DFT results

## VW2Se4Te2 in P3m1
r²SCAN results
net magnetization: 0.1 μB per atom

## Al₂Ir₂FeMnNb₂ in P-4m2
r²SCAN results
net magnetization: 0.1 μB per atom

## Cu₃SrO₄ in Cmmm
r²SCAN-L results
net magnetization: 0.1 μB per atom

## NiPd₂Sc in P4/mmm, ferromagnetically ordered
r²SCAN results
net magnetization: 0.1 μB per atom

## Cr₂Se₂ClI in Pmm2, ε_biax = +2% in the (001) plane
HSE12s results
net magnetization: 1.0 μB per atom

## Bi₂CoBa in Cmcm, ferromagnetically ordered
N12 results
net magnetization: 0.1 μB per atom

## Co₂Fe₂Si in R-3m
LDA results
net magnetization: 1.3 μB per atom

## Tl2LiMnH6 in P-3m1, at 6 GPa
HSE06 results
net magnetization: 0.2 μB per atom

## NiSr₃N₂O in P4/mmm
PBEsol+SOC results
net magnetization: 0.0 μB per atom

## Sn₂Mn in I4/mmm
WC results
remark: not the ground state
net magnetization: 1.1 μB per atom

## NdHI₂ in R3m
rVV10+SOC results
remark: not the ground state
net magnetization: 0.7 μB per atom

## VCr₂CdO₆ in R3, +2% axial strain in the [11-20] direction
HSEsol results
net magnetization: 0.7 μB per atom

## MnCaCl₅ in C2/c
HISS results
net magnetization: 0.6 μB per atom

## WUB₄ in Cmmm
OFR2 results
net magnetization: 0.2 μB per atom

## CaMnSb2 in P4/nmm, +3% biaxial strain in the (001) plane, other dimensions held
r²SCAN results
net magnetization: 0.0 μB per atom

## ε-Fe, ↑↑↓
r²SCAN results
net magnetization: 0.7 μB per atom
experimental value: Fe (α, bcc): saturation moment per atom = 2.2 μB (low temperature)